Calculated properties

* ordered CdTe$_{0.25}$Se$_{0.25}$S$_{0.5}$ [I-42m]: r²SCAN electronic permittivity by r2SCAN 6.34